Calculated properties

LaMgP2Pt2 (space group No. 164) by r2SCAN (remark: metallic, and in good metals electrons carry most of the heat) -> K/μ 3.81, longitudinal wave speed c_L 4.13 km/s, S-wave velocity V_S 1.82 km/s, average sound speed v_avg 2.06 km/s, θ_D 230 K, theoretical minimum κ_L 0.61 W/(m K)
CoGe2Mg2 (space group No. 12) by r2SCAN (remark: metallic, and in good metals electrons carry most of the heat) -> K/μ 1.90, longitudinal wave speed c_L 5.20 km/s, S-wave velocity V_S 2.89 km/s, average sound speed v_avg 3.22 km/s, θ_D 375 K, theoretical minimum κ_L 0.93 W/(m K)
ScMoF6 (space group Fm-3m) by r2SCAN+U -> K/μ 2.57, longitudinal wave speed c_L 6.98 km/s, S-wave velocity V_S 3.53 km/s, average sound speed v_avg 3.96 km/s, θ_D 460 K, theoretical minimum κ_L 1.2 W/(m K)
CaSe4Y3 (space group No. 65) by r2SCAN (remark: metallic, and in good metals electrons carry most of the heat) -> K/μ 1.80, longitudinal wave speed c_L 4.97 km/s, S-wave velocity V_S 2.80 km/s, average sound speed v_avg 3.12 km/s, θ_D 321 K, theoretical minimum κ_L 0.70 W/(m K)
Ba2PtSe (space group No. 123) by r2SCAN+rVV10 -> K/μ 1.89, longitudinal wave speed c_L 3.24 km/s, S-wave velocity V_S 1.80 km/s, average sound speed v_avg 2.01 km/s, θ_D 184 K, theoretical minimum κ_L 0.36 W/(m K)
La8Ge5Sb (space group I-4) by r2SCAN (remark: metallic, and in good metals electrons carry most of the heat) -> K/μ 1.82, longitudinal wave speed c_L 3.81 km/s, S-wave velocity V_S 2.14 km/s, average sound speed v_avg 2.38 km/s, θ_D 228 K, theoretical minimum κ_L 0.46 W/(m K)
Pd3Pt4W2 (space group No. 12) by r2SCAN (remark: metallic, and in good metals electrons carry most of the heat) -> K/μ 2.38, longitudinal wave speed c_L 4.87 km/s, S-wave velocity V_S 2.53 km/s, average sound speed v_avg 2.83 km/s, θ_D 342 K, theoretical minimum κ_L 0.91 W/(m K)
HfMg2Rh3 (space group No. 164) by r2SCAN (remark: metallic, and in good metals electrons carry most of the heat) -> K/μ 2.06, longitudinal wave speed c_L 5.13 km/s, S-wave velocity V_S 2.79 km/s, average sound speed v_avg 3.11 km/s, θ_D 371 K, theoretical minimum κ_L 0.96 W/(m K)
AsCoTe (space group No. 31) by r2SCAN -> K/μ 1.37, longitudinal wave speed c_L 5.35 km/s, S-wave velocity V_S 3.25 km/s, average sound speed v_avg 3.59 km/s, θ_D 405 K, theoretical minimum κ_L 0.94 W/(m K)
Ga2Ge3La3 (space group No. 63) by r2SCAN (remark: metallic, and in good metals electrons carry most of the heat) -> K/μ 1.56, longitudinal wave speed c_L 4.45 km/s, S-wave velocity V_S 2.61 km/s, average sound speed v_avg 2.90 km/s, θ_D 299 K, theoretical minimum κ_L 0.64 W/(m K)
YCuSb (space group P-6m2) by r2SCAN (remark: metallic, and in good metals electrons carry most of the heat) -> K/μ 1.68, longitudinal wave speed c_L 4.77 km/s, S-wave velocity V_S 2.75 km/s, average sound speed v_avg 3.05 km/s, θ_D 324 K, theoretical minimum κ_L 0.73 W/(m K)
Sc3PtAu2In3 (space group P-62m) by r2SCAN (remark: metallic, and in good metals electrons carry most of the heat) -> K/μ 2.34, longitudinal wave speed c_L 4.15 km/s, S-wave velocity V_S 2.17 km/s, average sound speed v_avg 2.42 km/s, θ_D 266 K, theoretical minimum κ_L 0.64 W/(m K)
barium bromate (space group No. 15) by r2SCAN -> K/μ 1.41, longitudinal wave speed c_L 3.25 km/s, S-wave velocity V_S 1.96 km/s, average sound speed v_avg 2.17 km/s, θ_D 246 K, theoretical minimum κ_L 0.58 W/(m K)
Hf4Co3Rh (space group R-3m) by r2SCAN (remark: metallic, and in good metals electrons carry most of the heat) -> K/μ 2.04, longitudinal wave speed c_L 4.59 km/s, S-wave velocity V_S 2.50 km/s, average sound speed v_avg 2.79 km/s, θ_D 327 K, theoretical minimum κ_L 0.83 W/(m K)
Al2GeMo3Si3 (space group No. 5) by r2SCAN (remark: metallic, and in good metals electrons carry most of the heat) -> K/μ 1.37, longitudinal wave speed c_L 7.67 km/s, S-wave velocity V_S 4.66 km/s, average sound speed v_avg 5.15 km/s, θ_D 634 K, theoretical minimum κ_L 1.6 W/(m K)
CCo2Si2Y2 (space group No. 12) by r2SCAN (remark: metallic, and in good metals electrons carry most of the heat) -> K/μ 1.52, longitudinal wave speed c_L 6.50 km/s, S-wave velocity V_S 3.85 km/s, average sound speed v_avg 4.26 km/s, θ_D 511 K, theoretical minimum κ_L 1.3 W/(m K)